Computed values

HSE06 run on magnesium mercury telluride MgHg₂Te₃ (Imm2) finished: heat of formation = -0.5 eV atom⁻¹
PBEsol run on Co-Ag compound CoAg₅ (Cmmm) (remark: not the ground state) finished: heat of formation = 0.2 eV atom⁻¹
HSE06 run on In₃AlN₂PAs (Cm) finished: heat of formation = -0.1 eV atom⁻¹
HSE06 run on Ti-Mn-Rh-Sn compound TiMnRhSn (F4̄3m) finished: heat of formation = -0.3 eV atom⁻¹
r2SCAN+SOC run on HfZrTa2Ge2 (I4mm) finished: heat of formation = -0.7 eV atom⁻¹
rev-vdW-DF2 run on Ba-Ag-Sn compound BaAgSn (Imm2) (remark: doubtful: it includes the strain energy of another functional's geometry) finished: heat of formation = -0.6 eV atom⁻¹
PBEsol run on hafnium aluminum silicide Hf₂AlSi₂ (Immm) finished: heat of formation = -0.7 eV atom⁻¹
r2SCAN+rVV10 run on Mn8SeTe7 (P3m1) (remark: not the ground state) finished: heat of formation = -0.5 eV atom⁻¹